Simulation summary

According to r2SCAN+D3(BJ), ordered AuBr1.5Cl0.5 in Pm has a lowest zone-centre optic mode frequency (negative when imaginary) of 16.81 cm⁻¹.

According to r2SCAN meta-GGA, VTaZr2N4 in P3m1 has a bulk resistivity at room temperature of 97.9 micro-ohm cm.

At the MS0 level, CuAgBr2 in P-4m2 (remark: doubtful: the cell and its end members may not have kept one structure) shows a ΔE_mix vs. F-43m CuBr and F-43m AgBr of 7.327 meV/atom.

As measured, Pt3V (phase not stated) has an ordered moment of 1 μB (for V, 1.7 K, atomically ordered). According to HSE06 hybrid DFT, TiAl3-type Pt3V has a DOS within ~0.2 eV of EF of 0.592 states/eV per atom, a spin polarization P close to the Fermi level of 55.61 % and a largest local magnetic moment (spin contribution) of 1.900 μ_B.

According to DD-PBE0, Cd6SeTe5 in R3 has a calculated bandgap energy of 1.37 eV.

At the vdW-DF-cx level, PdRuNb in P63/mmc shows an E_f of -0.19 eV atom⁻¹.

At the DFT (PBEsol) level, Pt2Ta in Immm shows a ΔE (vs. I4/mmm phase) of -18.77 meV/atom, an isotropic Poisson ratio (VRH) of 0.312, an isotropic aggregate VP of 4.693 km/s, an isotropic aggregate VS of 2.454 km/s and a Debye temperature (elastic) of 327.4 K.

According to rVV10, HfTiTe6 in Pm has an E_f of -0.49 eV atom⁻¹.

According to DFT (PBEsol), Sc4TiVPd6 in C2/m (remark: doubtful: the cell and its end members may not have kept one structure) has a ΔE_mix vs. Cmmm Sc2TiPd3 and Cmmm Sc2VPd3 of -6.604 meV/atom.

According to r2SCAN+rVV10, InAgAu2Co in P3m1 has an E_f of 0.10 eV atom⁻¹.

According to DFT (PBEsol), Ti4GeSi in I422 has a DOS within ~0.2 eV of EF of 0.517 states/eV per atom, a modulus of rigidity (Hill average) of 102.0 GPa, an E_VRH of 247.5 GPa, a C11 of 245.4 GPa, a C12 of 98.21 GPa and a C13 of 80.45 GPa.

At the DFT (PBEsol) level, Pb3La6O2 in I4/mmm shows a mean atomic volume of 28.6 A^3/atom.

At the r2SCAN+rVV10 level, Mn2Sr2OS2F2 in I4/mmm shows a calculated bandgap energy of 1.33 eV.

According to r2SCAN meta-GGA, Zr2NbC in Cmcm (remark: without LO-TO splitting) has a highest Γ-point phonon frequency of 492 cm⁻¹.

According to HSE06 hybrid DFT, Al2AuCuS4 in I-4 has an effective mass of electrons of 0.22 mₑ.

At the r2SCAN meta-GGA level, GaNi2Nb in Fm-3m (in the VNi2Ga lattice) shows a lowest zone-centre optic mode frequency (negative when imaginary) of 172.8 cm⁻¹.

According to r2SCAN meta-GGA, InScY2N4 in Cmmm (at a pressure of 2.5 GPa) has a mean atomic volume of 13.3 A^3/atom.

At the MACE-MPA-0 (machine-learned potential) level, Al2Ga2BN5 in Imm2 shows a lowest zone-centre optic mode frequency (negative when imaginary) of 101.3 cm⁻¹.

According to DFT (PBEsol), quaternary Heusler CoFeVSi has a mean atomic volume of 10.9 A^3/atom.

At the HSE06+D3(BJ) level, InSiTe2S in C2 shows a mean atomic volume of 26.4 A^3/atom.

According to WC, Hf3ZrN4 in Pmm2 (remark: doubtful: it includes the strain energy of another functional's geometry) has an E_f of -1.86 eV atom⁻¹.

According to PET-OMat-S (machine-learned potential), Mn2GaC in C2/m has a mean atomic volume of 11.3 A^3/atom.

At the DFT (PBEsol) level, TaNb5Ru2 in I4/mmm shows an a of 4.526 Å, a c lattice constant of 12.88 Å, a theoretical density of 10.67 g/cm3 and an average nearest-neighbor distance of 2.766 Å.

According to DFT (PBEsol), hexagonal SnTi3 has a lowest zone-centre optic mode frequency (negative when imaginary) of 79.66 cm⁻¹.

According to rVV10, ZrTeHI in R3m has a modulus of rigidity (Hill average) of 21.71 GPa, an E_VRH of 54.68 GPa, a C11 of 112.5 GPa, a C12 of 31.88 GPa and a C13 of 11.72 GPa.

According to HSE06 hybrid DFT, HfCdN2 in P3m1 has a calculated direct band gap of 2.201 eV and a directionally averaged hole effective mass (harmonic mean) of 0.405 mₑ.

According to DFT (PBEsol), NbBiO4 in Cmc21 ((001) in-plane biaxial strain of +2%) has a total energy per atom referenced to zero strain of 7.986 meV/atom and an average in-plane normal stress (+ tensile, − compressive) of 4.594 GPa.

At the r2SCAN meta-GGA level, Sn3Mn4Ca4Ge in I4mm (remark: not the ground state; doubtful; without LO-TO splitting) shows a highest Γ-point phonon frequency of 209 cm⁻¹.

According to DFT (PBEsol), InBaSr2 in P4mm has a C13 of 13.23 GPa, a C33 of 19.99 GPa, a C44 of 13.00 GPa, an isotropic Poisson ratio (VRH) of 0.252, an isotropic aggregate VP of 2.716 km/s and an isotropic aggregate VS of 1.565 km/s.

According to DFT (PBEsol), Rh3Nb2V in P4/mmm has a lowest zone-centre optic mode frequency (negative when imaginary) of 84.11 cm⁻¹.

At the DFT (PBEsol) level, CaLi2SiSe4 in I-4 shows a calculated direct band gap of 2.615 eV.

According to DFT (PBEsol), SrBe2P2 in I4/mmm has a calculated direct band gap of 0.689 eV.